Calculated properties

HSE06 on r²SCAN geometries predicts that a Ga atom (neighbours O at 1.85, 1.89, 1.92, 1.93 and 2.14 Å; nearest metal Ga at 2.90 Å; 6.91 Å from the defect) at an O vacancy holding one H (charge 0; as H on metal; the missing O was bonded to 2 Ga and 1 Zn; nearest metals Ga at 1.6 Å, Zn at 2.1 Å, Ga at 2.8 Å, Ga at 3.1 Å and Ga at 3.2 Å) in amorphous Ga-Zn oxide (Ga:Zn = 5:1) (remark: a learned potential made the glass; this form is never the stable one in HSE06) has a spin-up minus spin-down s-electron count in the atomic PAW sphere of 0.005 electrons, a np↑ − np↓ within the atomic PAW sphere of 0.004 electrons and a d spin density integrated over the atom's PAW sphere of 0.001 electrons. RPBE ΔSCF on r²SCAN+rVV10 geometries gives an O atom (in C5H7CuO2; bonded to C and Cu) of the adsorbed product of the step Cu(acac)2 → Cu(acac)* + acac* on clean W(110) surface (areal coverage of 0.88 per square nanometer) (remark: not checked against measurements; the product may have lower forms) a XPS chemical shift of O 1s vs. O bonded to 2 H in H2O(g) (adsorbate-free surface work function added) of -3.99 eV. PBEsol on HSE06 geometries gives the S–vacancy pair in Ge (germanium) (at the measured lattice, charge -1, spin 1/2, about Cs symmetry, nucleus: Ge with 4 Ge at 2.45 to 2.49 Å, 4.33 Å from the atom with the most spin, mean of 2 alike) (remark: probably depends on the cell's size; sensitive to the k-mesh) a spin density integrated over the atom's Voronoi cell of 0.031 electrons. DFT-HSE06 predicts that a silicon monovacancy near the interface of Si4O5N2 with the (001) face of silicon (d = 3.4 Å into Si from interface 1, 4 bonded Si neighbours) (remark: one site in one model) has a total spin magnetic moment (q = +1) of 1 Bohr magnetons, a shortest Si-Si distance across the vacancy in charge state +1 of 2.87 Å and a peak single-atom spin from Hirshfeld population analysis, on Si, in the +1 charge state of 0.50 Bohr magnetons. DFT-r2SCAN gives substitutional Sc on the Si site at the C core of the basal 90° Shockley partial dislocation in hexagonal SiC (silicon carbide) in P6_3mc (4H polytype, Burgers vector 1/3⟨1-100⟩, line along ⟨11-20⟩, glide plane (0001), core structure: glide set, with the single-period reconstruction, one defect per 12.3 Å of line) (remark: not checked against measurements) a Fermi level above the bulk VBM at which the defect at the core changes between charge states 0 and -1 of 0.98 eV and a Fermi level above the bulk VBM at which the defect in the bulk changes between charge states 0 and -1 of 0.23 eV. r²SCAN+rVV10 gives initially unpassivated gold (111) surface with fluorine adsorbed to an areal density of 1.1 atoms/nm² (0.87 nm² supercell) a number of broken back bonds per cell of 0. harmonic transition-state theory on RPBE//rev-vdW-DF2 gives the reaction AlH3(N(CH3)3)* → AlH3* + N(CH3)3* on Ru(0001) precovered with 1.3 hfac per nm² (1.59 nm² cell, hfac: hexafluoroacetylacetonate) (remark: may be too fast, as any rise to the separated fragments isn't counted) a log10 of the reactive sticking probability at 300 °C, assuming no blocking by the layer of 0.0. CCSD(T)//ωB97X-D3(BJ) predicts that the gas-phase ion-pair formation e⁻ + TaEtCl3 → TaCl3⁻ + C2H5⁺ + e⁻ (remark: not checked against measurements; a ground state's spin is unsure) has a minimum energy thermochemically required for the reaction at 0 K of 9.44 eV. LAK on r²SCAN geometries predicts that a Zn atom (bonded to 4 O at 1.95 to 2.01 Å) (the higher in coupling of 2 such) in amorphous indium zinc oxide with an atomic In:Zn ratio of 1:3 (no defects, quench #5) (remark: such values missed their lab check; a learned potential made the glass) has a nuclear quadrupole coupling constant C_Q of ⁶⁷Zn of 18.0 MHz. DFT-r2SCAN predicts that an O atom (bonded to 2 In and 2 Zn; 2.42 Å from the defect) at an O vacancy (charge +2; the missing O was bonded to 2 In and 2 Zn; nearest metals Zn at 2.1 Å, Zn at 2.3 Å, In at 2.4 Å, In at 2.4 Å and Zn at 2.8 Å) in amorphous indium zinc oxide with an atomic In:Zn ratio of 1:2 (remark: not checked against measurements; a learned potential made the glass; includes a lasting rearrangement of the glass; without the cell's charged background, about 0.2 eV higher per unit of positive charge; with the core hole its sign may differ) has an initial-state ΔBE(O 1s) vs. the O mean in the defect-free film of 0.03 eV and an initial-state O 1s core-level binding energy shift relative to the same atom in the defect-free structure of 0.17 eV. r²SCAN + one-dimensional multiphonon theory with HSE06 coupling gives Bi incorporated on the Ga sublattice in GaAs (gallium arsenide) (N↑ − N↓ equivalent to 0 μB at q = +2 and 1 μB at q = +1) (remark: other routes probably dominate; depends on where the coupling is taken; such values missed their lab check badly, and real capture can be far faster) a σp (direct multiphonon, 300 K, q = +1) of 8.2e-19 cm². HSE06 ΔSCF gives a Hf atom (bonded to 1 H at 2.06 Å and 7 O at 2.08 to 2.48 Å; bonded to the added H; 4.0 Å into the monoclinic HfO2 from the interface) at interstitial H (charge -1; 4.2 Å into the monoclinic HfO2 from the interface) in a stack of interface model of monoclinic HfO2(001) on a-SiO2 (remark: atoms' shifts narrowly missed their lab check; one small model of the interface; the frozen core made Hf's shifts 21% too large in test molecules) a Hf 4f core-level shift (CLS) referenced to the mean binding energy within the m-HfO2 in the absence of the defect of -0.26 eV.